Calculated properties

Task: estimate the r²SCAN result for the (010) surface of Ag2H2F5 (Immm) (7.2 Å film).
Answer: WF 7.24 eV

Task: estimate the r²SCAN result for the Hf₂Ga₂Al(100) surface (#43) (film thickness 7.0 Å).
Answer: WF 4.05 eV

Q: What does HSE06 give for the WRu₃(100) surface (#139) (film thickness 5.7 Å)?
A: The WF is 4.77 eV.

Task: estimate the r²SCAN+SOC result for the (110) surface of Ba2SrGa (P4/mmm) (14.5 Å film).
Answer: WF 2.54 eV

Q: What does optPBE-vdW give for the TaPd₂(001) surface (#139) (film thickness 16.7 Å)?
A: The WF is 5.24 eV.

Q: What does r²SCAN give for a (010) film of CaAgGe2 (about 8 Å thick (on the ordered crystal's own axes), with Cd for the outermost Ag) (remark: doubtful: the k-mesh, or the interpolation on it, may be too coarse)?
A: The WF is 4.00 eV.

Q: What does BLYP give for a (101) surface slab of BaRu₂As₂ (approximately 8 Å thick, indexed in the unit cell of the ordered structure)?
A: The WF is 3.89 eV.

Task: estimate the r²SCAN result for the (11-20) surface of MgLaNi2Si2 (P-3m1) (6.1 Å film).
Answer: WF 3.90 eV

Task: estimate the r²SCAN-L result for the (110) surface of ZrIr2Zn (Fm-3m) (8.9 Å film).
Answer: WF 4.28 eV

Q: What does HSE06 give for the point defect P_Se (site 2 of 3) in a sheet of NiTa₂Se₆ (1 in every 18 substituted) (remark: doubtful)?
A: The WF is 5.66 eV.

Task: estimate the GGA-PBEsol result for the CaZn₂Al₂(110) surface (#129) (film thickness 4.1 Å).
Answer: WF 3.65 eV

Task: estimate the r²SCAN result for the MnFeAl₂(110) surface (#63) (film thickness 8.1 Å) (remark: doubtful).
Answer: WF 4.64 eV

Q: What does HISS give for the (110) surface of MoPt2Cu (P4/mmm) (5.8 Å film) (remark: doubtful)?
A: The WF is 4.96 eV.

Task: estimate the r²SCAN result for the (110) surface of DyAu2In (Fm-3m) (4.9 Å film).
Answer: WF 3.52 eV

Task: estimate the r²SCAN result for the (010) surface of Cr4Ni (Fmmm) (7.7 Å film).
Answer: WF 4.87 eV

Task: estimate the LDA result for the (11-20) surface of VPdS2 (P-6m2) (7.7 Å film).
Answer: WF 4.79 eV